beryllium telluride BeTe (space group F-43m, #216), N_Te
functional: HSE06's form, relaxed
defect donor level below the conduction band minimum (hybrid functional, relaxed): 3.30 eV